First-principles data

* Ni₆Pt₂Ge₃Si₅ (space group Pm), V_Ni (q = 0) defect (site 4 of 6), 32-atom host supercell, chemical potentials taken from the elemental phases: PET-OMat-S (machine-learned potential) formation energy 1.7 eV
* Ni₂CoRu (space group R3̄m), (101̄0) facet, 5.1 Å thick: optPBE-vdW net magnetization 0.7 μ_B/atom